* rutile hafnia in P4₂/mnm, No. 136, (0 0 1) surface plane, 6.4 Å thin film: HSE06 calculated band gap 5.7 eV; vs experiment: bulk HfO2 (amorphous): band gap = 5.7 eV (electron energy loss spectroscopy)
* TaNb₂P₃ in Cc, No. 9, (0 1 0) surface plane, 21.1 Å thin film: WC calculated band gap 0.0 eV